Computed values

| Compound | Symmetry | Method | Remark | Formation enthalpy [eV per atom] | lab value |
|---|---|---|---|---|---|
| rocksalt caesium iodide | - | SevenNet-0+D3(BJ) (machine-learned potential) | - | -1.81 | CsI (Pm-3m): formation enthalpy -337 kJ/mol (298 K) |
| monoclinic In3Ga4P5As2 | #8 | PBE | - | -0.31 | - |
| trigonal ordered Si0.5Ge0.25Sn0.25 | #156 | PW91 | doubtful: it includes the strain energy of another functional's geometry | 0.13 | - |
| tetragonal YCo2Ge2 | #139 | PBEsol | - | -0.68 | - |
| Al2PAs | R3m | r²SCAN | doubtful: it includes the strain energy of another functional's geometry | -0.68 | - |
| monoclinic ordered In0.2Ga0.4Al0.4As | #8 | PET-MAD-S 1.6+D3(BJ) (machine-learned potential) | - | -0.48 | - |
| orthorhombic ScTaAl2 | #31 | PBEsol | - | -0.16 | - |
| YAl3PN3 | Cm | MACE-MPA-0 (machine-learned potential) | - | -1.22 | - |